Simulation summary

With LDA, we obtain for RbKLi2Se2 in P4mm (+3% biaxial strain in the (110) plane, other dimensions held) a computed band gap of 2.21 eV. With HSE06, we obtain for cubic RhV in Pm3̄m, #221 a magnetization M of 1.04 μB/atom. Calculations on monoclinic SnPbSSe in C2/m, #12 with PBEsol yield a V/N of 25.9 Å³ per atom. With HSE06, we obtain for monoclinic LiTa₂ in P2₁/m, #11 (fixed Ta₂Cu cell) a softest optical mode frequency at q = 0 (negative if unstable) of 51.84 cm^-1. With PBEsol, we obtain for LiTe2S in Cm a softest optical mode frequency at q = 0 (negative if unstable) of 45.16 cm^-1. With PET-OMat-S (machine-learned potential), we obtain for Ti4W in I4/m a formation energy from the elements of 0.02 eV per atom. With PBEsol, we obtain for tetragonal Al₂Ag₂La in I4/mmm, #139 a bulk modulus K of 84 GPa. With PBEsol, we obtain for AlGaSTe2 in Cc a static dielectric constant ε0 of 11.4. With PBEsol, we obtain for orthorhombic SnGe₃Si₆ in Imm2, #44 (biaxial ε∥ = -1.5%, (100) plane) a V/N of 21.6 Å³ per atom. Calculations on tetragonal CaAgAsO₄ in I4̄, #82 with PBEsol (remark: without LO-TO splitting) yield a top zone-centre optical mode of 797 cm^-1. With PBEsol, we obtain for rhombohedral GaKSbH in R3m, #160 a maximum zone-centre phonon frequency ω_max of the modelled cell of 1527 cm^-1. With vdW-DF-cx, we obtain for tetragonal AlRhW₂ in I4/mmm, #139 a formation energy from the elements of -0.18 eV per atom. With LDA, we obtain for rhombohedral CrBaF₆ in R3̄m, #166 a D(E) averaged from about 0.2 eV below to about 0.2 eV above EF of 0.922 states/eV per atom, a spin polarization around the Fermi energy of 100 % and a largest local spin magnetic moment μ_spin of 1.857 Bohr magnetons. Calculations on hexagonal AuTi₄AsN₂ in P6̄m2, #187 with HSE06 yield a D(E) averaged from about 0.2 eV below to about 0.2 eV above EF of 0.321 states/eV per atom. Calculations on orthorhombic Hg₄Se₃S in Amm2, #38 (ε_[010] = -4.5%, uniaxial) with PBEsol yield a V/N of 29.0 Å³ per atom. Calculations on orthorhombic AuPdRhLa in Pmmm, #47 with PET-OMAD-S (machine-learned potential) yield a formation energy from the elements of -0.55 eV per atom.